With r2SCAN meta-GGA, we obtain for tetragonal ZnIrSbO6 (space group #102) a mean Zn on-site force constant of 157 N/m, a mean Ir on-site force constant of 702 N/m, a mean Sb on-site force constant of 466 N/m and a mean O on-site force constant of 243 N/m.

Calculations on orthorhombic Ba3Ga2N4 (space group #52) with r2SCAN meta-GGA yield a mean Ba on-site force constant of 90 N/m, a mean Ga on-site force constant of 245 N/m and a mean N on-site force constant of 149 N/m.

Calculations on triclinic Pb2UO2(PO4)2 (space group #2) with r2SCAN meta-GGA yield a mean Pb on-site force constant of 99 N/m, a mean U on-site force constant of 737 N/m, a mean P on-site force constant of 964 N/m and a mean O on-site force constant of 298 N/m.

With r2SCAN+rVV10, we obtain for tetragonal Ca5TeSe4 (space group #87) a mean Ca on-site force constant of 76 N/m, a mean Te on-site force constant of 102 N/m and a mean Se on-site force constant of 80 N/m.

Calculations on monoclinic Sr3MgGe2O8 (space group #15) with r2SCAN meta-GGA yield a mean Sr on-site force constant of 110 N/m, a mean Mg on-site force constant of 156 N/m, a mean Ge on-site force constant of 611 N/m and a mean O on-site force constant of 219 N/m.

With r2SCAN meta-GGA, we obtain for triclinic Y4Zr3O12 (space group #2) a mean Y on-site force constant of 242 N/m, a mean Zr on-site force constant of 347 N/m and a mean O on-site force constant of 188 N/m.

With r2SCAN meta-GGA, we obtain for orthorhombic BaSnSi2O6 (space group #63) a mean Ba on-site force constant of 95 N/m, a mean Sn on-site force constant of 173 N/m, a mean Si on-site force constant of 746 N/m and a mean O on-site force constant of 308 N/m.

With r2SCAN meta-GGA, we obtain for ilmenite-type zinc metastannate a mean Zn on-site force constant of 125 N/m, a mean Sn on-site force constant of 429 N/m and a mean O on-site force constant of 208 N/m.